{"compound": "gaseous MgPhCl", "system": "name: chloro(phenyl)magnesium", "method": "binary-encounter-Bethe (BEB) theory on Hartree-Fock orbitals with an ωB97M-V threshold", "remark": "not checked against measurements", "Maxwellian electron-impact ionization rate coefficient at Te = 2 eV [m³/s]": 6.8e-16, "Maxwellian electron-impact ionization rate coefficient at Te = 3 eV [m³/s]": 4.9e-15, "Maxwellian electron-impact ionization rate coefficient at Te = 5 eV [m³/s]": 2.9e-14, "Maxwellian electron-impact ionization rate coefficient at Te = 10 eV [m³/s]": 1.4e-13}
{"compound": "gaseous B(SH)2", "system": "name: bis(sulfanyl)boron", "method": "binary-encounter-Bethe (BEB) theory on G0W0 levels//ωB97X-D3(BJ)", "remark": "not checked against measurements", "Maxwellian electron-impact ionization rate coefficient at Te = 2 eV [m³/s]": 4.6e-16, "Maxwellian electron-impact ionization rate coefficient at Te = 3 eV [m³/s]": 3.2e-15, "Maxwellian electron-impact ionization rate coefficient at Te = 5 eV [m³/s]": 1.8e-14, "Maxwellian electron-impact ionization rate coefficient at Te = 10 eV [m³/s]": 8.5e-14}
{"compound": "gaseous Pt(CO)3", "system": "name: tricarbonylplatinum", "method": "binary-encounter-Bethe (BEB) theory on G0W0 levels//ωB97X-D3(BJ)", "remark": "not checked against measurements", "Maxwellian electron-impact ionization rate coefficient at Te = 2 eV [m³/s]": 4.8e-16, "Maxwellian electron-impact ionization rate coefficient at Te = 3 eV [m³/s]": 3.4e-15, "Maxwellian electron-impact ionization rate coefficient at Te = 5 eV [m³/s]": 2e-14, "Maxwellian electron-impact ionization rate coefficient at Te = 10 eV [m³/s]": 1e-13}
{"compound": "gaseous Ir(Me-amd)", "system": "name: (N,N'-dimethylacetamidinato)iridium", "method": "binary-encounter-Bethe (BEB) theory on G0W0 levels//ωB97X-D3(BJ)", "remark": "not checked against measurements", "Maxwellian electron-impact ionization rate coefficient at Te = 2 eV [m³/s]": 4.2e-15, "Maxwellian electron-impact ionization rate coefficient at Te = 3 eV [m³/s]": 1.8e-14, "Maxwellian electron-impact ionization rate coefficient at Te = 5 eV [m³/s]": 6.8e-14, "Maxwellian electron-impact ionization rate coefficient at Te = 10 eV [m³/s]": 2.5e-13}
{"compound": "gaseous W(CO)4(NMe3)", "system": "name: tetracarbonyl(trimethylamine)tungsten", "method": "binary-encounter-Bethe (BEB) theory on G0W0 levels//ωB97X-D3(BJ)", "remark": "not checked against measurements", "Maxwellian electron-impact ionization rate coefficient at Te = 2 eV [m³/s]": 1.9e-15, "Maxwellian electron-impact ionization rate coefficient at Te = 3 eV [m³/s]": 9.8e-15, "Maxwellian electron-impact ionization rate coefficient at Te = 5 eV [m³/s]": 4.8e-14, "Maxwellian electron-impact ionization rate coefficient at Te = 10 eV [m³/s]": 2.2e-13}
{"compound": "gaseous H2NO", "system": "name: aminoxyl radical", "method": "binary-encounter-Bethe (BEB) theory on G0W0 levels//ωB97X-D3(BJ)", "remark": "not checked against measurements", "Maxwellian electron-impact ionization rate coefficient at Te = 2 eV [m³/s]": 8.9e-17, "Maxwellian electron-impact ionization rate coefficient at Te = 3 eV [m³/s]": 7.2e-16, "Maxwellian electron-impact ionization rate coefficient at Te = 5 eV [m³/s]": 4.8e-15, "Maxwellian electron-impact ionization rate coefficient at Te = 10 eV [m³/s]": 2.6e-14}
{"compound": "gaseous NiCl2(tmeda)", "system": "name: dichloro(tetramethylethylenediamine)nickel", "method": "binary-encounter-Bethe (BEB) theory on G0W0 levels//ωB97X-D3(BJ)", "remark": "not checked against measurements", "Maxwellian electron-impact ionization rate coefficient at Te = 2 eV [m³/s]": 7.9e-16, "Maxwellian electron-impact ionization rate coefficient at Te = 3 eV [m³/s]": 6.3e-15, "Maxwellian electron-impact ionization rate coefficient at Te = 5 eV [m³/s]": 4e-14, "Maxwellian electron-impact ionization rate coefficient at Te = 10 eV [m³/s]": 2.1e-13}
{"compound": "gaseous IrO", "system": "name: iridium monoxide", "method": "binary-encounter-Bethe (BEB) theory on G0W0 levels//ωB97X-D3(BJ)", "remark": "not checked against measurements; a ground state's spin is unsure", "Maxwellian electron-impact ionization rate coefficient at Te = 2 eV [m³/s]": 5e-16, "Maxwellian electron-impact ionization rate coefficient at Te = 3 eV [m³/s]": 3.2e-15, "Maxwellian electron-impact ionization rate coefficient at Te = 5 eV [m³/s]": 1.7e-14, "Maxwellian electron-impact ionization rate coefficient at Te = 10 eV [m³/s]": 7.3e-14}
{"compound": "gaseous TeOCl", "system": "name: chlorooxotellurium", "method": "binary-encounter-Bethe (BEB) theory on G0W0 levels//ωB97X-D3(BJ)", "remark": "not checked against measurements", "Maxwellian electron-impact ionization rate coefficient at Te = 2 eV [m³/s]": 2.6e-16, "Maxwellian electron-impact ionization rate coefficient at Te = 3 eV [m³/s]": 2.1e-15, "Maxwellian electron-impact ionization rate coefficient at Te = 5 eV [m³/s]": 1.4e-14, "Maxwellian electron-impact ionization rate coefficient at Te = 10 eV [m³/s]": 7e-14}
{"compound": "gaseous SbH", "system": "name: antimony monohydride", "method": "binary-encounter-Bethe (BEB) theory on G0W0 levels//ωB97X-D3(BJ)", "remark": "not checked against measurements", "Maxwellian electron-impact ionization rate coefficient at Te = 2 eV [m³/s]": 5.1e-16, "Maxwellian electron-impact ionization rate coefficient at Te = 3 eV [m³/s]": 3.1e-15, "Maxwellian electron-impact ionization rate coefficient at Te = 5 eV [m³/s]": 1.5e-14, "Maxwellian electron-impact ionization rate coefficient at Te = 10 eV [m³/s]": 5.9e-14}
{"compound": "gaseous Li(Me-amd)", "system": "name: (N,N'-dimethylacetamidinato)lithium", "method": "binary-encounter-Bethe (BEB) theory on G0W0 levels//ωB97X-D3(BJ)", "remark": "not checked against measurements", "Maxwellian electron-impact ionization rate coefficient at Te = 2 eV [m³/s]": 1.1e-15, "Maxwellian electron-impact ionization rate coefficient at Te = 3 eV [m³/s]": 6.4e-15, "Maxwellian electron-impact ionization rate coefficient at Te = 5 eV [m³/s]": 3.2e-14, "Maxwellian electron-impact ionization rate coefficient at Te = 10 eV [m³/s]": 1.5e-13}
{"compound": "gaseous MoO2(NH2)2", "system": "name: diamidodioxomolybdenum", "method": "binary-encounter-Bethe (BEB) theory on G0W0 levels//ωB97X-D3(BJ)", "remark": "not checked against measurements", "Maxwellian electron-impact ionization rate coefficient at Te = 2 eV [m³/s]": 2.6e-16, "Maxwellian electron-impact ionization rate coefficient at Te = 3 eV [m³/s]": 2.3e-15, "Maxwellian electron-impact ionization rate coefficient at Te = 5 eV [m³/s]": 1.6e-14, "Maxwellian electron-impact ionization rate coefficient at Te = 10 eV [m³/s]": 8.5e-14}